Calculated properties

monoclinic ordered Hf0.75Zr0.25O2 (Pm) was studied in AM05 (remark: doubtful: it includes the strain energy of another functional's geometry), where its ΔE_mix vs. Pnma HfO2 and Pnma ZrO2 equals 0.560 meV per atom.